Within PBEsol on rescaled r2SCAN geometries, the interstitial-substitutional C-Cl pair (Cl on the Cu site) in Cu (Fm-3m, #225) (supercell with 108 lattice sites) (remark: not checked against measurements) is found to have an E_b of the most stable configuration found (E_b > 0 for attraction) of 0.184 eV.

one Ti atom on free-standing graphene with a 555-777 divacancy was studied in RPBE on r2SCAN+rVV10 geometries (remark: the same calculation in r2SCAN+rVV10 missed its lab check), where its E_sheet + E_free atom − E_sheet+atom at the most stable site equals 3.17 eV, its penetration transition-state energy vs. free atom equals 0.79 eV, its energy relative to an adatom on the pristine sheet at its deepest site equals -2.04 eV and its energy at the through-sheet saddle point with respect to an adatom on the defect-free sheet equals 1.92 eV.

Within RPBE on rev-vdW-DF2 geometries, single Na atom on freestanding 1H-NbS2 monolayer with one S vacancy in the top S layer (remark: the same calculation in r2SCAN+rVV10 missed its lab check; a site away from the opening is lower) is found to have an E_sheet + E_free atom − E_sheet+atom at the most stable site of 2.51 eV and an energy relative to an adatom on the pristine sheet at its deepest site of 0.35 eV.

a single K adatom on freestanding monolayer graphene with a divacancy edged by 4 alternating N and O dopants was studied in RPBE on r2SCAN+rVV10 geometries (remark: the same calculation in r2SCAN+rVV10 missed its lab check), where its E_sheet + E_free atom − E_sheet+atom at the most stable site equals 1.94 eV and its energy relative to an adatom on the pristine sheet at its deepest site equals -1.06 eV.

Within RPBE on r2SCAN+rVV10 geometries, one Zn atom on free-standing monolayer 1H-MoS2 with O in place of one S of the upper face (remark: the same calculation in r2SCAN+rVV10 missed its lab check) is found to have an E_sheet + E_free atom − E_sheet+atom at the most stable site of -0.23 eV, a penetration transition-state energy vs. free atom of 6.05 eV, an energy relative to an adatom on the pristine sheet at its deepest site of 0.07 eV and an energy at the through-sheet saddle point with respect to an adatom on the defect-free sheet of 5.90 eV.

Within r2SCAN, the N-O interstitial pair in Al (Fm-3m, #225) (108-site supercell, N–O distance 2.44 Å, 2 shared host neighbors, N coordinated by 4 Al and O by 4 Al) (remark: not checked against measurements; the interaction reaches far, so further shells and periodic images may matter) is found to have a binding energy of the complex (positive if association is favoured) of -0.095 eV.

Within RPBE on r2SCAN+rVV10 geometries, one Mo atom on free-standing monolayer h-BN with a single B vacancy, at 4% biaxial tension (remark: the same calculation in r2SCAN+rVV10 missed its lab check) is found to have an E_sheet + E_free atom − E_sheet+atom at the most stable site of 8.89 eV, a penetration transition-state energy vs. free atom of -7.67 eV, an energy relative to an adatom on the pristine sheet at its deepest site of -9.01 eV and an energy at the through-sheet saddle point with respect to an adatom on the defect-free sheet of -7.79 eV.

Within rev-vdW-DF2 on r2SCAN+rVV10 geometries, one Sn atom on substrate-free monolayer 1H-MoSe2 with one vacant Mo site (remark: the same calculation in r2SCAN+rVV10 missed its lab check) is found to have an E_sheet + E_free atom − E_sheet+atom at the most stable site of 4.80 eV, a penetration transition-state energy vs. free atom of -3.06 eV, an energy relative to an adatom on the pristine sheet at its deepest site of -3.69 eV and an energy at the through-sheet saddle point with respect to an adatom on the defect-free sheet of -1.95 eV.

Within HSE06+rVV10 on r2SCAN+rVV10 geometries, one Ir atom on free-standing pristine monolayer 1T-TiS2 (remark: the same calculation in r2SCAN+rVV10 missed its lab check) is found to have an E_sheet + E_free atom − E_sheet+atom at the most stable site of 5.11 eV and a penetration transition-state energy vs. free atom of -3.70 eV.

Within r2SCAN+rVV10, one Zr atom on a freestanding ML h-BN membrane with a tetra-vacancy (N site and its three nearest-neighbour sites empty) (remark: this method missed its lab check) is found to have an E_sheet + E_free atom − E_sheet+atom at the most stable site of 14.25 eV, a formation energy at the most stable site, referenced to bulk Zr of -8.29 eV and an energy relative to an adatom on the pristine sheet at its deepest site of -13.24 eV.

one Ga atom on a substrate-free 1T-HfS2 single layer with an isolated S vacancy in the upper atomic plane of S was studied in RPBE on r2SCAN+rVV10 geometries (remark: the same calculation in r2SCAN+rVV10 missed its lab check), where its E_sheet + E_free atom − E_sheet+atom at the most stable site equals 1.83 eV, its penetration transition-state energy vs. free atom equals 0.84 eV, its energy relative to an adatom on the pristine sheet at its deepest site equals 0.00 eV and its energy at the through-sheet saddle point with respect to an adatom on the defect-free sheet equals 2.66 eV.

Within RPBE on r2SCAN+rVV10 geometries, one Au atom on a suspended graphene membrane with a four-atom pore made by removing one C and the three atoms bonded to it (remark: the same calculation in r2SCAN+rVV10 missed its lab check) is found to have an E_sheet + E_free atom − E_sheet+atom at the most stable site of 0.01 eV and an energy relative to an adatom on the pristine sheet at its deepest site of -0.22 eV.

Within rev-vdW-DF2 on r2SCAN+rVV10 geometries, Cu single atom + V_S(top) + V_S(bottom), nearest pair, in free-standing 1T-ZrS2 monolayer (remark: the same calculation in r2SCAN+rVV10 missed its lab check; the empty opening is metastable) is found to have an E_sheet + E_free atom − E_sheet+atom at the most stable site of 3.38 eV, a penetration transition-state energy vs. free atom of -2.54 eV, an energy relative to an adatom on the pristine sheet at its deepest site of -0.52 eV and an energy at the through-sheet saddle point with respect to an adatom on the defect-free sheet of 0.32 eV.

Within HSE06+rVV10 on r2SCAN+rVV10 geometries, one Ni atom on free-standing graphene with a six-atom hole (one ring) whose 6 rim atoms each carry one F (remark: the same calculation in r2SCAN+rVV10 missed its lab check; a lower state that displaces an atom of the sheet isn't counted) is found to have an E_sheet + E_free atom − E_sheet+atom at the most stable site of 0.92 eV and an energy relative to an adatom on the pristine sheet at its deepest site of -0.35 eV.

Within RPBE on r2SCAN+rVV10 geometries, free-standing defect-free H-phase MoS2 monolayer with one Ag adatom, at 2% biaxial tensile strain (remark: the same calculation in r2SCAN+rVV10 missed its lab check) is found to have an E_sheet + E_free atom − E_sheet+atom at the most stable site of -0.07 eV and a penetration transition-state energy vs. free atom of 5.27 eV.

single Cu atom on freestanding pristine monolayer 1T-HfS2 was studied in rev-vdW-DF2 on r2SCAN+rVV10 geometries (remark: the same calculation in r2SCAN+rVV10 missed its lab check), where its E_sheet + E_free atom − E_sheet+atom at the most stable site equals 2.53 eV.